Calculated properties

Formula & Space group & Case & Functional & Remark & Result \\
\hline
Ag1 Pt2 Sc4 (0001) & R$\bar{3}$m, rhombohedral & 14.8 Å film & r2SCAN & - & average nearest-neighbor distance 2.785 Å; z$_{max}$ − z$_{min}$ of the slab's atomic positions 13.16 Å; shortest interatomic distance d$_{min}$ 2.743 Å \\
Ti2Co & - & (001) film, about 10 Å thick ({100} on the underlying cubic axes), with Zr for the outermost Ti & PBEsol+SOC & - & DOS within ~0.2 eV of E$_F$ 1.125 states/eV per atom; maximum local spin moment 0.821 μ_B; maximum on-site orbital magnetic moment (absolute value) 0.038 μ_B \\
Cu2 In1 Pd3 (010) & Cmmm, orthorhombic & 12.3 Å film & HSE06 & - & DOS within ~0.2 eV of E$_F$ 0.226 states/eV per atom \\
ordered ZnS$_{0.25}$Se$_{0.75}$ & P$\bar{4}$3m, cubic & neutral zinc-site vacancy, 32-atom cell & HLE16 & - & total spin moment per cell 2 μ_B; maximum local spin moment 0.319 μ_B \\
Br6 K2 Os1 & C2/m, monoclinic & - & HSE06 & - & formation enthalpy -1.1 eV atom⁻¹ \\
B2 Ca1 O4 & P1, triclinic & neutral oxygen-site vacancy (site 2 of 4), 28-atom cell & HSE06 & - & mean outward displacement of first-shell atoms from the defect site -0.133 Å; maximum atomic displacement in the host lattice 0.200 Å \\
In3Te & R-3m & (11-20) surface, 4.1 Å film & PBEsol & doubtful & DOS within ~0.2 eV of E$_F$ 0.353 states/eV per atom \\
Al2 As8 Ga1 In5 & Pm, monoclinic & neutral aluminum-site vacancy (site 1 of 2), 32-atom cell & r2SCAN & - & mean outward displacement of first-shell atoms from the defect site -0.042 Å; maximum atomic displacement in the host lattice 0.114 Å \\